Au5Cd8 (I-43m), (310) surface / r2SCAN / surface energy per unit area: 0.73 J/m²
Ca3Ga2N4 (110) surface (C2/c) / r2SCAN / surface energy per unit area: 1.22 J/m²
Hg8Cd7SnO16 (C2/m), (010) surface / r2SCAN / surface energy per unit area: 0.57 J/m²
InRuO4 (10-1) surface (P2_1/c) / r2SCAN / surface energy per unit area: 1.26 J/m²